crystal & system & method & remark & E$_B$ of occupied level 1 (numbered from the HOMO, degenerate levels grouped) [eV] & E$_B$ of occupied level 2 (numbered from the HOMO, degenerate levels grouped) [eV] & E$_B$ of occupied level 3 (numbered from the HOMO, degenerate levels grouped) [eV] & E$_B$ of occupied level 4 (numbered from the HOMO, degenerate levels grouped) [eV] & E$_B$ of occupied level 5 (numbered from the HOMO, degenerate levels grouped) [eV] & E$_B$ of occupied level 6 (numbered from the HOMO, degenerate levels grouped) [eV] \\
\hline
gaseous Hf(MeCp)Me(OMe) & name: methoxo(methyl)(methylcyclopentadienyl)hafnium & G0W0@ωB97X-D3(BJ)//ωB97X-D3(BJ) & not checked against measurements & 5.8 & 8.7 & 9.0 & 9.2 & 10.7 & 12.6 \\
gaseous PH2 & name: phosphorus dihydride & G0W0@ωB97X-D3(BJ)//ωB97X-D3(BJ) & not checked against measurements & 9.9 & 11.1 & 11.7 & 13.9 & 20.0 & 20.9 \\
gaseous RhCl2(OH) & name: dichloro(hydroxo)rhodium & G0W0@ωB97X-D3(BJ)//ωB97X-D3(BJ) & not checked against measurements; a ground state's spin is unsure & 10.1 & 10.5 & 11.6 & 12.3 & 12.4 & 13.4 \\
gaseous RhCp(CO)(PH3) & name: carbonyl(cyclopentadienyl)(phosphine)rhodium & G0W0@ωB97X-D3(BJ)//ωB97X-D3(BJ) & not checked against measurements & 6.9 & 7.8 & 8.8 & 9.0 & 9.5 & 10.0 \\